Calculated properties

MgSnO2 in P4mm
functional: PBE+D3(BJ)
cell volume per atom: 17.1 A^3/atom

MgCd7O8 in #6
functional: MACE-MPA-0 (machine-learned potential)
formation energy per atom: -1.33 eV atom⁻¹

Nb2S3Te in Pmn21
functional: PBE+D3(BJ)
remark: without LO-TO splitting
maximum zone-center phonon frequency (no LO-TO splitting): 388 cm⁻¹

NaCr3O2F6 in #14
functional: PBE+U
net spin moment: 0.25 μB per atom